Calculated properties

With r²SCAN, we obtain for Pd2DyGe2 (space group I4/mmm, no. 139) a real relative permittivity (n² − k²) at 633 nm of -4.4 and an imaginary dielectric function ε<sub>2</sub>(633 nm) of 10.
Calculations on CuAl2-type FeGe<sub>2</sub> with r²SCAN yield a mean Bader charge on iron atoms of 0.07 e and a mean Bader charge on germanium atoms of -0.03 e.
Calculations on YbTcSi<sub>2</sub>O<sub>7</sub> (space group No. 5) with r²SCAN yield a n(Si 3p) per atom summed over filled states of 0.9, a mean energy of the filled silicon 3p states measured from the valence band edge of -7.43 eV, a n(O 2p) per atom summed over filled states of 5.1 and a mean energy of the filled oxygen 2p states measured from the valence band edge of -5.81 eV.
Calculations on La<sub>4</sub>SnBiTe<sub>2</sub> (space group No. 10) with r2SCAN+rVV10 yield a DOS at the Fermi level (SOC included) of 0.31 per eV per atom.
Calculations on AcCoSn<sub>2</sub> (space group No. 63) with r²SCAN yield a product of resistivity and electron mean free path along the least favourable axis of 115 ×10⁻¹⁶ Ω m².
With r²SCAN, we obtain for La<sub>4</sub>PdGe<sub>2</sub> (space group No. 122) a L* value of 76, a CIELAB a* of 1, a b* value of 2 and a chroma in the CIE L*a*b* colour space of 3.
Calculations on La3YP4 (space group Cmmm) with r2SCAN+rVV10 yield a modulus of rigidity of 51.5 GPa, an E of 127 GPa, a ν of 0.24, a crystal density of 4.94 g/cm^3, a modulus of hydrostatic compression of 80.5 GPa and a universal anisotropy factor A<sub>U</sub> of 0.57.
With r²SCAN, we obtain for the 119Sn Mössbauer parameters of Hf<sub>5</sub>SnGe<sub>2</sub> (space group No. 140) a δ<sub>IS</sub> (Sn, rel. to CaSnO<sub>3</sub> or SnO<sub>2</sub>) of 1.53 mm/s, a Sn quadrupole splitting of -0.31 mm/s, a principal EFG component V<sub>zz</sub> at the Sn site of 3.74 ×10²¹ V/m² and an EFG asymmetry parameter η at the Sn site of 0.00.
With r2SCAN+rVV10, we obtain for Rb2SnTe2S (space group P-1) a calculated band-gap energy of 1.9 eV.
With r²SCAN, we obtain for RbAuH<sub>4</sub> (space group No. 15) a hydrostatic pressure coefficient of the energy gap of -134 meV/GPa, a calculated slope of E<sub>g</sub> versus the natural logarithm of volume of 1.46 eV, a calculated direct-gap volume deformation potential a<sub>V</sub> of 0.74 eV and a modulus of hydrostatic compression of 10.9 GPa.
With r²SCAN, we obtain for Zr<sub>3</sub>PN<sub>6</sub> (space group No. 36) a 450 nm reflectance of 22 %, a 550 nm reflectance of 20 %, a 633 nm reflectance of 20 % and a 650 nm reflectance of 20 %.
With r²SCAN, we obtain for Na2In(CO3)(PO4) (space group P21/m) an electron effective mass along the b axis of 0.52 m_e, a m<sub>e</sub>* at 4° from the (100) plane normal of 0.57 m_e and an effective electron mass at 4° to the c direction of 0.96 m_e.
With r²SCAN, we obtain for LaYSbO<sub>2</sub> (space group No. 107) (remark: metallic, and in good metals electrons carry most of the heat) a bulk-to-shear modulus ratio of 2.32, a longitudinal speed of sound of 4.39 km s⁻¹, a transverse speed of sound of 2.30 km s⁻¹, an average speed of sound of 2.57 km s⁻¹, a Debye temperature of 276 K and a minimum lattice thermal conductivity κ<sub>min</sub> of 0.65 W/m-K.
Calculations on ErPtF7 (space group P21/c) with r²SCAN yield a bulk-to-shear modulus ratio of 1.73, a longitudinal speed of sound of 4.03 km s⁻¹, a transverse speed of sound of 2.30 km s⁻¹, an average speed of sound of 2.56 km s⁻¹, a Debye temperature of 319 K and a minimum lattice thermal conductivity κ<sub>min</sub> of 0.84 W/m-K.
Calculations on Tl<sub>2</sub>MnPuCl<sub>8</sub> (space group No. 10) with r2SCAN+U+rVV10 yield an electron effective mass at 3° from the a axis of 16 m_e.
With r²SCAN, we obtain for VMnFeIr (space group F-43m) an unscreened plasma energy of the conduction electrons of 2.93 eV, a lowest plasmon energy of 14.51 eV, a −ε′/ε″ (633 nm) of 0.14, a percentage of solar radiation absorbed by an opaque slab of 35 %, a VLT (10 nm film) of 13 % and an average imaginary part of the interband relative permittivity (800–2500 nm) of 61.